First-principles data

LaYAl2O6 (space group R32), -1% uniaxial strain along [0001] by PBE => strain energy Es 1.217 meV per atom, tension-positive uniaxial stress -3.373 GPa
Cu1 Fe1 I4 (space group #8), (001) plane strained biaxially by -1.5% by LDA (remark: doubtful) => strain energy Es 2.691 meV per atom, mean in-plane stress σ∥ (positive = tensile) -1.180 GPa
Na2 Pt1 (space group #194), (101̄0) plane strained biaxially by +0.5% by MACE-MPA-0 (machine-learned potential) => strain energy Es 0.079 meV per atom, mean in-plane stress σ∥ (positive = tensile) 0.121 GPa
Co3 Ru1 Si8 (space group #166), +2.4% biaxial strain parallel to (0001), zero out-of-plane strain by SevenNet-0 (machine-learned potential) => strain energy Es 14.29 meV per atom, mean in-plane stress σ∥ (positive = tensile) 6.716 GPa
Pt4 S10 Ta1 (space group #12), (100) plane strained biaxially by -3% by PBE+D3(BJ) => strain energy Es 13.19 meV per atom, mean in-plane stress σ∥ (positive = tensile) -3.954 GPa
BaAlBO3F2 (space group P-62c), -0.5% biaxial strain in the (0001) plane by PBEsol => strain energy Es 0.414 meV per atom, mean in-plane stress σ∥ (positive = tensile) -1.008 GPa
Co4 Ge1 Si3 (space group #146), +2.4% shear deformation between [0001] and [112̄0] by rev-vdW-DF2 => strain energy Es 1.984 meV per atom, shear stress τ 2.360 GPa
O4 Si1 Sn1 (space group #31), (001) plane strained biaxially by +2.4% by PBE => strain energy Es 12.35 meV per atom, mean in-plane stress σ∥ (positive = tensile) 8.213 GPa
C4 Si3 Ti1 (space group #115), -1.2% uniaxial deformation along [001] by GFN1-xTB (tight binding) => strain energy Es 0.908 meV per atom, tension-positive uniaxial stress -2.120 GPa
15R-SiC (space group R3m), +1.5% shear strain between [0001] and [11-20] by Tersoff (force field) => strain energy Es 1.161 meV per atom, shear stress τ 2.394 GPa
orthorhombic Ba2SiO4 (space group Pnma), -0.75% biaxial strain in the (010) plane by PBEsol => strain energy Es 1.003 meV per atom, mean in-plane stress σ∥ (positive = tensile) -1.198 GPa
antifluorite sodium monoxide, -1.2% uniaxial deformation along [111] by PET-OMat-S+D3(BJ) (machine-learned potential) => strain energy Es 0.425 meV per atom, tension-positive uniaxial stress -0.835 GPa
Ge7 Sn1 (space group #156), +3% biaxial strain parallel to (0001), zero out-of-plane strain by r²SCAN+rVV10 => strain energy Es 21.65 meV per atom, mean in-plane stress σ∥ (positive = tensile) 4.463 GPa
O6 Re1 W1 (space group #123), (001) plane strained biaxially by -0.75% by SevenNet-0 (machine-learned potential) => strain energy Es 3.208 meV per atom, mean in-plane stress σ∥ (positive = tensile) -4.978 GPa
Ga4PAsSb2 (space group Cm), -1.6% biaxial strain in the (001) plane by SevenNet-0 (machine-learned potential) => strain energy Es 2.862 meV per atom, mean in-plane stress σ∥ (positive = tensile) -1.137 GPa
Al1 Ga3 P4 (space group #215), +3% biaxial strain parallel to (001), zero out-of-plane strain by PBE+D3(BJ) => strain energy Es 20.82 meV per atom, mean in-plane stress σ∥ (positive = tensile) 5.143 GPa
N2 Nb1 V1 (space group #25), -0.5% uniaxial deformation along [100] by MACE-MPA-0 (machine-learned potential) => strain energy Es 0.316 meV per atom, tension-positive uniaxial stress -2.073 GPa
niobium indium carbide MAX phase, +1.5% biaxial strain parallel to (112̄0), zero out-of-plane strain by CHGNet 0.3.0 (machine-learned potential) => strain energy Es 5.208 meV per atom, mean in-plane stress σ∥ (positive = tensile) 3.081 GPa
layered perovskite Sr2MoO4 (space group I4/mmm), -1.6% biaxial strain in the (100) plane by SevenNet-l3i5 (machine-learned potential) => strain energy Es 5.028 meV per atom, mean in-plane stress σ∥ (positive = tensile) -3.025 GPa
Hf5S6Se2Te2 (space group Cm), +1% uniaxial strain along [100] by PBE+D3(BJ) => strain energy Es 0.199 meV per atom, tension-positive uniaxial stress 0.271 GPa
S1 Se1 Zn2 (space group #115), (001) plane strained biaxially by +2.25% by rVV10 => strain energy Es 5.021 meV per atom, mean in-plane stress σ∥ (positive = tensile) 1.617 GPa
Co1 Cu3 Pt3 (space group #44), +2.25% biaxial strain parallel to (001), zero out-of-plane strain by EAM (force field) => strain energy Es 14.81 meV per atom, mean in-plane stress σ∥ (positive = tensile) 7.853 GPa
Ba2 O6 Sn1 Zr1 (space group #123), +0.5% uniaxial deformation along [100] by SevenNet-l3i5+D3(BJ) (machine-learned potential) => strain energy Es 0.291 meV per atom, tension-positive uniaxial stress 1.245 GPa
Hf1 S1 Se1 (space group #156), +0.75% uniaxial deformation along [11̄00] by LDA => strain energy Es 0.349 meV per atom, tension-positive uniaxial stress 0.981 GPa
Co1 Mn1 Sb4 (space group #10), -1% uniaxial deformation along [100] by MACE-MPA-0 (machine-learned potential) => strain energy Es 0.427 meV per atom, tension-positive uniaxial stress -0.625 GPa
C2 Ge1 Si2 Sn1 (space group #8), +1.5% biaxial strain parallel to (100), zero out-of-plane strain by PET-OMat-S (machine-learned potential) => strain energy Es 5.971 meV per atom, mean in-plane stress σ∥ (positive = tensile) 4.025 GPa
Hf1 S4 Ti1 (space group #164), (0001) plane strained biaxially by -2% by PBE+D3(BJ) => strain energy Es 9.704 meV per atom, mean in-plane stress σ∥ (positive = tensile) -3.713 GPa
alpha-quartz SiO2 (space group P3121), -1.2% biaxial strain in the (0001) plane by PET-OMat-S (machine-learned potential) => strain energy Es 1.187 meV per atom, mean in-plane stress σ∥ (positive = tensile) -1.204 GPa
wurtzite indium mononitride, (0001) plane strained biaxially by -2.25% by PET-OMat-S+D3(BJ) (machine-learned potential) => strain energy Es 12.35 meV per atom, mean in-plane stress σ∥ (positive = tensile) -5.751 GPa
La1 Ru3 Sb1 Si1 (space group #187), +0.8% uniaxial deformation along [11̄00] by PET-OMAD-S (machine-learned potential) => strain energy Es 0.590 meV per atom, tension-positive uniaxial stress 1.239 GPa
Co1 Cu3 (space group #65), (001) plane strained biaxially by +3% by PET-OMat-S (machine-learned potential) => strain energy Es 17.54 meV per atom, mean in-plane stress σ∥ (positive = tensile) 7.776 GPa
Al3 Ga1 Sb4 (space group #215), (001) plane strained biaxially by +2% by PBEsol => strain energy Es 5.783 meV per atom, mean in-plane stress σ∥ (positive = tensile) 1.530 GPa